Calculations on Al1 B2 Bi1 O6 [C2, #5] (sheared by +1.12% between the [100] and [010] axes) with LDA yield an electron effective mass of 0.84 m₀.
Calculations on Ga2 N2 O1 S1 Zn2 [Pm, #6] with PBEsol (remark: doubtful: the gap is so narrow that the bands may be inverted) yield an electron effective mass of 0.12 m₀.